First-principles data

Calculations on the band of the Si-O stretch of OH bonded to Si (mixed with the motion of the slab's own bonds; the higher in wavenumber of 2 such; 2 modes per cell) at the reacting site after the step O-H* + SiMe3(NC4H8) → O-SiMe2(NC4H8)* + CH4 on α-cristobalite SiO₂(101) surface with 4.9 single silanol groups per nm² (1.6 nm² cell) with r²SCAN+rVV10 (remark: not checked against measurements; the product may have lower forms) yield an infrared intensity (per cell, field normal to the surface) of 62 km/mol.